Calculated properties

With r2SCAN+rVV10, we obtain for CrZrTe4 (No. 10) an area-normalized exfoliation energy of 21.1 meV/Å². Calculations on Sr5NiNb36O96 (No. 6) with DFT-r2SCAN yield a volume of 13.0 A^3/atom. With DFT-r2SCAN, we obtain for the (311) surface of Ru2Ir3 (C2/c) a workfunction of 5.25 eV. Calculations on TiVIr2 (No. 63) with DFT-r2SCAN yield a volume of 14.3 A^3/atom. Calculations on LiAlS2 (lithium aluminum disulfide) (No. 33) with DFT-HSE06 yield a calculated smallest direct gap of 5.43 eV. With DFT-r2SCAN, we obtain for Ba3Si4P6 (P21/m) (remark: no self-trapped carrier was found) a hole self-trapping energy of 0.00 eV. With the study of adsorption in HSE06+D4 (starting from r2SCAN's structures), we obtain for a (010) slab of NbMoB3 (No. 63) an energy of adsorption of CO from the D4-corrected HSE06 hybrid functional of -2.37 eV. With the study of a defect (r2SCAN+rVV10, along one configuration coordinate), we obtain for substitutional antimony on the tellurium site (Sb_Te) in Te7O6F30 (No. 148) a defect electron-phonon coupling strength (Huang-Rhys S) of 31.5 and a room-temperature linewidth of the acceptor emission band of 0.741 eV.